Calculated properties

We ran DFT-r2SCAN on a Ga atom (bonded to 4 O; 3.84 Å from the defect) at an O vacancy holding two H (charge 0; as two H on metals; the missing O was bonded to 2 Ga and 1 Zn; nearest metals Ga at 1.8 Å, Ga at 2.1 Å, Zn at 2.1 Å, Ga at 3.5 Å and Zn at 3.7 Å) in amorphous Ga-Zn mixed oxide with a molar Ga-to-Zn ratio of 1:1 (remark: not checked against measurements; a learned potential made the glass; with the core hole its sign may differ) and found that its initial-state Ga 1s core-level binding energy shift relative to the Ga average in the defect-free film is -0.41 eV and its defect-induced initial-state shift in the Ga 1s binding energy of the same atom is -0.01 eV.

When gaseous WO2(NH2) (name: amidodioxotungsten) is calculated with binary-encounter-Bethe (BEB) theory on G0W0 levels//ωB97X-D3(BJ) (remark: not checked against measurements), the electron-impact ionization rate constant (Maxwellian EEDF, Te = 2 eV) is 2.3e-16 m³/s, the electron-impact ionization rate constant (Maxwellian EEDF, Te = 3 eV) is 2e-15 m³/s, the electron-impact ionization rate constant (Maxwellian EEDF, Te = 5 eV) is 1.3e-14 m³/s and the electron-impact ionization rate constant (Maxwellian EEDF, Te = 10 eV) is 7e-14 m³/s.

When Cu_Ge in diamond-cubic germanium (at the measured lattice, charge -1, spin 1, about C3v symmetry, nucleus: Ge with 4 Ge at 2.45 Å, 6.2 Å from the atom with the most spin, mean of 3 alike) is calculated with r2SCAN on HSE06 geometries (remark: the ground state is unsure; probably depends on the cell's size; sensitive to the k-mesh; the isotropic part lacks core polarization), the isotropic component of the germanium-73 hyperfine tensor is -2.05 MHz and the ⁷³Ge axial hyperfine parameter b (defined by A∥ = a + 2b) is -0.60 MHz.

We ran r2SCAN molecular dynamics on one impact of a neutral 35 eV Ar atom on a-SiO2 surface at a free OH coverage of 1.4 per nm² (normal incidence, impact parameters 0.34 Å to O (0.6 Å deep) and 1.46 Å to Si (1.2 Å deep), slab at 0 K, depth measured from the topmost host atom, positive inward) (remark: one trajectory, not a mean; a learned potential made the glass) and found that its depth of the incident particle at 1 fs is -2.67 Å, its depth of the incident particle at 6 fs is -2.02 Å, its depth of the incident particle at 11 fs is -1.38 Å, its depth of the incident particle at 16.5 fs is -0.74 Å, its depth of the incident particle at 17.8 fs is -0.61 Å and its depth of the incident particle at 25.4 fs is -0.08 Å.

When an O atom (bonded to 2 Ga and 1 Zn; 2.48 Å from the defect) at interstitial H (charge -1; as a hydroxyl; nearest metals Ga at 2.3 Å, Ga at 2.4 Å, In at 2.5 Å, Ga at 2.6 Å and In at 2.9 Å) in amorphous In-Ga-Zn-O (In:Ga:Zn = 1:2:1) is calculated with HSE06 on r2SCAN geometries (remark: such values missed their lab check; a learned potential made the glass; metals trap two of the electrons, and in HSE06 such forms are almost never as stable as charge +1; includes a lasting rearrangement of the glass), the ¹⁷O QCC (C_Q) is 6.04 MHz.

When an Co atom inserted into amorphous Si4O5N2 (in charge state +3, EF = (E_VBM + E_CBM)/2, averaged over the most favourable site per cell) is calculated with HSE06 on r2SCAN geometries (remark: not checked against measurements; a learned potential made the glass; charge or spin leaves the guest in some cells; an electronic state is unsure), the solution energy relative to a free Co atom is 2.86 eV.

When an O atom (bonded to 2 In and 2 Ga; 2.57 Å from the defect) at an O vacancy holding one H (charge -1; as H on metal; the missing O was bonded to 2 In and 1 Ga; nearest metals Ga at 1.5 Å, In at 2.0 Å, In at 2.6 Å, In at 3.2 Å and Ga at 3.2 Å) in amorphous In-Ga oxide (In:Ga = 2:1) is calculated with DFT-r2SCAN (remark: not checked against measurements; a learned potential made the glass; it may ionize in a larger cell; metals trap two of the electrons, and in HSE06 such forms are almost never as stable as charge +1; without the cell's charged background, about 0.2 eV higher per unit of positive charge; with the core hole its sign may differ), the initial-state O 1s core-level binding energy shift relative to the O average in the defect-free film is 0.38 eV and the defect-induced initial-state shift in the O 1s binding energy of the same atom is -0.14 eV.

When a nearest-neighbor Y_Ti–Y_Ti pair in anatase titania (charge -1, spin 1/2, about C1 symmetry, nucleus: O with 3 Ti at 1.91 to 1.99 Å, 2.6 Å from the atom with the most spin) is calculated with DD-PBE0 on HSE06 geometries (remark: the sign means little, as η is near 1), the e²qQ/h for ¹⁷O is 1.14 MHz.